First-principles data

compound & case & functional & remark & result \\
\hline
oxygen vacancy near the a-Al₂O₃/a-InGa₃Zn₂O₈ interface & within a-Al₂O₃, 4.0 Å beyond interface 2, first shell of 3 Al & TASK & one site in one model; a metastable level in HSE06; the same calculation in HSE06 missed its lab check & (+1/0) charge transition level above the a-InGa₃Zn₂O₈ VBM 2.36 eV \\
H interstitial near the amorphous HfO₂/amorphous InGa₃Zn₂O₈ interface & 4.9 Å inside a-InGa₃Zn₂O₈ from interface 1, coordinated by 1 O (q = +1) or by 1 Ga and 1 Zn (q = -1) & HISS & one site in one model; one charge is only metastable; the glass itself may hold the carrier; its depth differs with its charge; the same calculation in HSE06 missed its lab check & (+1/-1) charge transition level above the a-InGa₃Zn₂O₈ VBM 4.34 eV \\